Relaxed structures from a DFT study of the aqueous cleavage of the B-O bond of B(OH)F-OSi(OH)3 (a cluster model of borosilicate glass) by OH⁻ with N(CH3)4⁺; 3 further explicit waters, its parts already together

They can include metastable forms and fragments. Learned potentials proposed many of the starting structures.

The reactants' complex (1 B, 4 C, 1 F, 23 H, 1 N, 9 O and 1 Si atoms, singlet), relaxed in B3LYP-D4 in a continuum of water:
40
pbc="F F F"
O 1.587 -3.783 -0.561
Si 0.469 -2.842 0.173
O 1.351 -1.722 0.96
O -0.443 -3.776 1.152
O -0.478 -2.141 -0.974
B -1.503 -1.205 -0.95
O -2.044 -0.646 0.111
F -1.933 -0.883 -2.226
O -2.563 -2.421 2.088
C 0.043 2.08 -1.23
N 1.485 1.825 -1.554
C 2.283 1.788 -0.285
C 1.999 2.92 -2.438
C 1.616 0.51 -2.261
O -0.261 0.153 1.988
O -3.525 1.55 -0.21
O -1.39 -1.062 4.276
H 1.289 -4.572 -1.037
H 0.838 -0.986 1.399
H -1.257 -3.353 1.549
H -1.939 -0.541 4.883
H -3.404 2.042 0.615
H -0.314 1.28 -0.574
H -0.527 2.089 -2.166
H -0.033 3.05 -0.725
H 1.895 0.98 0.344
H 3.333 1.604 -0.541
H 2.176 2.754 0.222
H 1.404 2.932 -3.359
H 1.898 3.873 -1.906
H 3.053 2.719 -2.666
H 2.674 0.343 -2.491
H 1.025 0.55 -3.184
H 1.238 -0.279 -1.604
H -0.615 -0.2 2.831
H -0.961 -0.064 1.316
H -2.462 -1.729 1.38
H -2.976 0.722 -0.094
H -0.794 -1.571 4.849
H -2.232 -1.987 2.902

The products' complex (1 B, 4 C, 1 F, 23 H, 1 N, 9 O and 1 Si atoms, singlet), relaxed in B3LYP-D4 in a continuum of water:
40
pbc="F F F"
O 0.522 4.016 1.563
Si 0.536 2.583 0.718
O 1.401 2.803 -0.679
O 1.403 1.562 1.668
O -0.927 2.08 0.339
B -2.369 -0.186 -1.781
O -1.597 0.914 -1.84
F -2.696 -0.757 -2.982
O -2.875 -0.82 -0.694
C 0.599 -2.83 -1.788
N 1.367 -2.016 -0.792
C 1.682 -0.672 -1.38
C 2.643 -2.723 -0.449
C 0.547 -1.836 0.45
O -2.201 0.281 1.678
O -3.01 3.759 0.415
O -0.07 0.029 3.398
H -0.024 4.728 1.195
H 2.298 3.159 -0.595
H 0.909 1.008 2.322
H -1.325 1.352 -0.96
H -2.643 -0.423 0.187
H 1.216 -2.956 -2.685
H -0.327 -2.299 -2.035
H 0.371 -3.805 -1.34
H 0.739 -0.168 -1.616
H 2.247 -0.095 -0.642
H 2.277 -0.822 -2.289
H 3.191 -2.114 0.28
H 2.395 -3.701 -0.021
H 3.232 -2.844 -1.365
H 0.319 -2.825 0.862
H -0.375 -1.309 0.187
H 1.128 -1.245 1.166
H -2.973 0.683 2.104
H -1.711 1.042 1.216
H -3.04 4.176 -0.458
H -2.219 3.154 0.376
H -0.896 -0.001 2.856
H 0.256 -0.883 3.414

An intermediate (1 B, 4 C, 1 F, 23 H, 1 N, 9 O and 1 Si atoms, singlet), relaxed in B3LYP-D4 in a continuum of water:
40
pbc="F F F"
O -0.156 -0.688 -2.362
Si 0.96 0.399 -1.862
O 2.324 -0.494 -1.619
O 1.289 1.481 -3.049
O 0.548 1.111 -0.478
B -0.39 2.087 0.047
O -1.566 1.39 0.581
F 0.282 2.781 1.133
O -0.733 2.072 -4.734
C 0.106 -2.08 1.17
N 0.918 -1.654 2.357
C 0.099 -0.74 3.218
C 2.147 -0.93 1.89
C 1.321 -2.861 3.149
O -2.595 2.13 -2.77
O -2.568 -0.278 -1.233
O -0.834 3.082 -0.939
H -1.062 -0.624 -1.962
H 3.138 -0.021 -1.395
H 0.563 1.704 -3.689
H -2.224 2.019 0.906
H -0.902 1.342 -5.35
H 0.725 -2.731 0.541
H -0.777 -2.62 1.53
H -0.192 -1.185 0.615
H -0.184 0.135 2.624
H 0.705 -0.44 4.081
H -0.795 -1.283 3.549
H 2.719 -0.617 2.771
H 2.738 -1.615 1.272
H 1.833 -0.063 1.301
H 1.916 -3.518 2.504
H 0.413 -3.376 3.485
H 1.914 -2.53 4.009
H -2.777 1.236 -2.419
H -1.488 2.049 -4.088
H -3.089 -1 -0.851
H -2.271 0.297 -0.471
H -0.081 3.517 -1.364
H -1.973 2.514 -2.097

An intermediate (1 B, 4 C, 1 F, 23 H, 1 N, 9 O and 1 Si atoms, singlet), relaxed in B3LYP-D4 in a continuum of water:
40
pbc="F F F"
O -0.332 3.734 -1.711
Si -0.605 2.195 -1.174
O -1.346 2.217 0.208
O -1.319 1.317 -2.369
O 0.93 1.441 -1.047
B 1.762 0.905 -2.289
O 0.989 -0.107 -2.954
F 2.938 0.398 -1.676
O -3.554 0.809 0.651
C -0.511 -3.426 1.465
N -0.268 -2.105 0.801
C 1.17 -2.011 0.389
C -1.144 -1.984 -0.41
C -0.585 -0.996 1.758
O 2.056 1.462 1.231
O -0.103 2.413 2.496
O 1.993 1.977 -3.199
H 0.152 3.817 -2.548
H -0.621 2.391 1.628
H -0.709 0.675 -2.797
H 0.906 -0.906 -2.414
H -2.707 1.312 0.471
H -0.263 -4.224 0.754
H -1.568 -3.483 1.75
H 0.129 -3.492 2.353
H 1.384 -2.822 -0.317
H 1.331 -1.039 -0.087
H 1.795 -2.105 1.284
H -2.191 -2.043 -0.089
H -0.906 -2.806 -1.095
H -0.946 -1.02 -0.888
H 0.09 -1.075 2.618
H -1.628 -1.102 2.079
H -0.443 -0.041 1.244
H 1.413 1.424 -0.13
H 2.223 0.557 1.536
H -0.045 3.349 2.741
H 1.329 1.813 1.819
H -3.281 -0.118 0.704
H 2.485 2.7 -2.787
